formula & symmetry & case & theory & remark & result \\
\hline
HfSSe & - & sheet & LDA & - & unit-cell edge length a 3.626 angstrom; b-axis lattice constant 18.83 angstrom; thickness d from the bottommost to the topmost atom 3.164 angstrom \\
Sn4As3 & R-3m & - & SCAN & - & average DOS within approximately ±0.4 eV of the Fermi level 0.315 states/eV per atom \\
ordered PbTe$_{0.25}$S$_{0.75}$ & Pm$\bar{3}$m & - & r²SCAN & - & computed electronic band gap 0.41 eV \\
NaLaHf2O6 & Imm2 & - & r²SCAN & doubtful & m$_e$* 0.97 m0 \\